{"compound": "Li3HoP2", "space_group": "#164", "method": "r2SCAN meta-GGA", "formation energy [eV per atom]": -1.2}
{"compound": "MgCd3Te4", "space_group": "P-4m2", "method": "r2SCAN+rVV10", "formation energy [eV per atom]": -0.6}
{"compound": "HfTa63N64", "space_group": "Fm-3m", "system": "no spin", "method": "r2SCAN meta-GGA", "formation energy [eV per atom]": -1.0}
{"compound": "Pb9TiO11", "space_group": "P1", "system": "no spin", "method": "r2SCAN+rVV10", "formation energy [eV per atom]": -1.5}
{"compound": "SrNi2As2", "space_group": "#139", "method": "r2SCAN meta-GGA", "formation energy [eV per atom]": -0.7}
{"compound": "Fe4Ir", "space_group": "#87", "method": "r2SCAN meta-GGA", "formation energy [eV per atom]": -0.1}
{"compound": "HfPd8", "space_group": "#139", "method": "r2SCAN meta-GGA", "formation energy [eV per atom]": -0.5}
{"compound": "Co3Pd5", "space_group": "#123", "method": "r2SCAN+rVV10", "formation energy [eV per atom]": 0.0}
{"compound": "In4SbP3", "space_group": "#38", "method": "r2SCAN+rVV10", "formation energy [eV per atom]": -0.3}
{"compound": "Dy5S4", "space_group": "#166", "method": "r2SCAN meta-GGA", "formation energy [eV per atom]": -2.0}
{"compound": "BaSr(O2)2", "space_group": "#12", "method": "r2SCAN meta-GGA", "formation energy [eV per atom]": -2.1}
{"compound": "iridium pernitride", "space_group": "#14", "method": "r2SCAN+rVV10", "formation energy [eV per atom]": 0.2}
{"compound": "K3NbSe4", "space_group": "#62", "method": "r2SCAN+rVV10", "formation energy [eV per atom]": -1.3}
{"compound": "Zr3Ru4In", "space_group": "#229", "method": "r2SCAN meta-GGA", "formation energy [eV per atom]": -0.6}
{"compound": "Ag6InSb", "space_group": "#25", "method": "DFT (PBEsol)", "formation energy [eV per atom]": 0.0}
{"compound": "Nd2W2C3", "space_group": "#12", "method": "r2SCAN meta-GGA", "formation energy [eV per atom]": -0.3}
{"compound": "Dy4Ni3Ge", "space_group": "#25", "method": "r2SCAN meta-GGA", "formation energy [eV per atom]": -0.6}
{"compound": "SrCuO2", "space_group": "Cmcm", "method": "r2SCAN+U", "formation energy [eV per atom]": -2.0}
{"compound": "Li4Ag4In", "space_group": "P-3m1", "method": "r2SCAN meta-GGA", "formation energy [eV per atom]": -0.2}
{"compound": "HfBeBi", "space_group": "#129", "method": "r2SCAN+rVV10", "formation energy [eV per atom]": 0.2}
{"compound": "ScMnOs", "space_group": "#63", "method": "r2SCAN meta-GGA", "formation energy [eV per atom]": -0.4}
{"compound": "Hg3OCl4", "space_group": "#198", "method": "r2SCAN meta-GGA", "formation energy [eV per atom]": -0.7}
{"compound": "YCoB5O10", "space_group": "P21/c", "method": "r2SCAN+U", "formation energy [eV per atom]": -2.8}
{"compound": "InGa31O48", "space_group": "#1", "method": "r2SCANh", "formation energy [eV per atom]": -2.0}